First-principles data

Compound	System	Method	Remark	E − E_v of Si for the vertical +1 → 0 transition [eV]	Relaxation energy after the vertical transition from charge +1 to 0 [eV]	E − E_v of Si for the vertical 0 → +1 transition [eV]	Relaxation energy after the vertical transition from charge 0 to +1 [eV]	Mass-weighted displacement ΔQ between charge states +1 and 0 [amu^½ Å]
Si vacancy near the interface of a HfO₂/SiO₂ stack on Si(110)	in Si, 6.5 Å from interface 1 (upper Si(110) face in contact with SiO₂), site coordinated by 4 Si	DFT-HSE06	one site in one model; a nearby site is lower; a lower state of another sort isn't counted; a broken-symmetry spin state; this method missed its lab check	0.30	0.14	0.04	0.12	1.7